First-principles data

BaYCuPo3 [Cmcm]; r²SCAN+rVV10; formation energy E_f of the most favorable swap defect between two different elements: 1.80 eV